## AlSiCN [Pca2<sub>1</sub>, orthorhombic], (010)-oriented surface
r²SCAN results
ionization potential: 4.9 eV

## Na<sub>3</sub>SbTe<sub>3</sub> [P2<sub>1</sub>3, cubic], (100)-oriented surface
r²SCAN results
ionization potential: 4.9 eV

## Zn<sub>4</sub>MnSe<sub>5</sub> [Cm, monoclinic], (010)-oriented surface
r²SCAN results
ionization potential: 5.9 eV

## SnSb<sub>2</sub>Te<sub>4</sub> [R-3m, rhombohedral], (0001)-oriented surface
r²SCAN+rVV10 results
ionization potential: 5.1 eV

## SiTe<sub>2</sub> [Ibam, orthorhombic], (110)-oriented surface
r²SCAN+rVV10 results
ionization potential: 5.2 eV

## CaRh<sub>2</sub>O<sub>4</sub> [Pnma, orthorhombic], (100)-oriented surface
r²SCAN+rVV10 results
ionization potential: 2.4 eV

## Ba<sub>3</sub>Si<sub>4</sub>P<sub>6</sub> [P2<sub>1</sub>/m, monoclinic], (10-1)-oriented surface
r²SCAN results
ionization potential: 2.7 eV

## Bi<sub>2</sub>Sn<sub>2</sub>Te<sub>2</sub>S<sub>3</sub> [P-3m1, trigonal], (0001)-oriented surface
r²SCAN+rVV10 results
ionization potential: 5.0 eV

## GaSiO<sub>3</sub> [P-31m, trigonal], (11-20)-oriented surface
r²SCAN results
ionization potential: 6.3 eV

## BaB4S7 [Pmn21], (010) surface
r²SCAN results
ionization potential: 5.1 eV

## GdInO<sub>3</sub> [P6<sub>3</sub>cm, hexagonal], (11-20)-oriented surface
r²SCAN results
ionization potential: 5.9 eV

## Fe<sub>4</sub>O<sub>5</sub> [Cmcm, orthorhombic], (130)-oriented surface
r²SCAN results
ionization potential: 3.9 eV